Within r²SCAN, Ti$_{2}$NiPdGe$_{2}$ (Pm) is found to have an E(VB) − E(VB−1) of 0.01 eV.